First-principles data

| formula | space group | system | method | V$_{rel}$(pair) − ΣV_rel(isolated defects) [Å^3] | max. displacement of a matrix atom [Å] | QTAIM atomic charge q(B) [e] | minimum B-Cu distance [Å] | QTAIM atomic charge q(F) [e] | minimum F-Cu distance [Å] |
|---|---|---|---|---|---|---|---|---|---|
| Cu | Fm$\bar{3}$m | B-F pair (interstitial B and F on Cu's site), 108-site supercell, pair distance 1.42 Å, no shared host neighbors, B coordinated to 4 Cu | r2SCAN | -2.9 | 0.14 | 0.50 | 2.04 | -0.92 | 2.33 |